Computed values

rev-vdW-DF2 run on Cu(hfac)(cod) adsorbed on Al-terminated θ-CuAl2(001) precovered with 3.8 C2H5 per nm², 1.83 nm² cell, cod: 1,5-cyclooctadiene, hfac: hexafluoroacetylacetonate (remark: the layer rearranges into a higher form than its reference, and a lower one may exist; an adsorbed state may be short-lived; it may split as it lands) finished: Cu-O bond length of the adsorbed species = 2.12 Å, longest carbon-fluorine bond length in the adsorbate = 1.37 Å